Simulation summary

| formula | space group | case | method | remark | classical (Franck-Condon) emission energy for radiative hole capture at charge -2 [eV] |
|---|---|---|---|---|---|
| monoclinic HfO2 | P21/c, no. 14 | silicon–silicon complex (Si(Hf)–Si(Hf)), net magnetization 1 μB (q = -1), 0 μB (q = -2) | HSE06 | one charge is never the lowest (negative U); the host also self-traps holes; such energies were too low in their lab check | 3.43 |